| compound | space group | method | lowest optical phonon at the zone centre (negative if imaginary) [cm⁻¹] |
|---|---|---|---|
| NiGa2Al | Cmcm | PBEsol | 102.2 |
| HfZrCu3 | Cmcm | PBEsol | 52.83 |
| TaFeRhZn | F-43m | PBEsol | 175.0 |
| MgVRu2 | P4/mmm | PBEsol | 60.47 |
| Sn3PtS8 | P2/m | SevenNet-l3i5+D3(BJ) (machine-learned potential) | 47.89 |
| Y2Sc2AlN5 | C2/m | PBEsol | -135.9 |
| Y3AuZn2 | P-3m1 | PET-OMat-S (machine-learned potential) | 50.39 |
| Sr5CaZn6 | Cmmm | AM05 | 53.38 |
| Ti3VCN3 | R3m | PET-OMAD-S (machine-learned potential) | 146.2 |
| TiTa2W8 | C2/m | PBEsol | 106.5 |
| Co3Ag2Al | C2/m | EAM (force field) | 90.66 |
| InSe3 | P1 | rVV10 | 32.94 |
| Mg2SeI2 | P-3m1 | SevenNet-l3i5+D3(BJ) (machine-learned potential) | 42.69 |
| LaAu6 | C2/c | SevenNet-0 (machine-learned potential) | 17.20 |
| La4InTe3 | I4/mmm | PBEsol | 52.24 |
| LaRh2B2N | I4/mmm | PET-OMat-S (machine-learned potential) | 115.7 |
| HfTi2Al2 | P4/mbm | MACE-MPA-0 (machine-learned potential) | 65.23 |
| V3CrAl2C2 | P3m1 | SevenNet-l3i5 (machine-learned potential) | 67.45 |
| CaInO2Cl | C2/m | MACE-MPA-0+D3(BJ) (machine-learned potential) | 64.11 |
| CuGe2As3 | Cc | PET-OMAD-S (machine-learned potential) | 49.63 |
| Hf4FePt | P4/mcc | PBEsol | 68.01 |
| CaMg4Au2 | P4_2/mnm | PET-MAD-S 1.6 (machine-learned potential) | 39.50 |
| LaIr2Al2 | P4/nmm | PBEsol | 44.18 |
| Ru2PtNiAl4 | P4/mmm | PBEsol | 83.23 |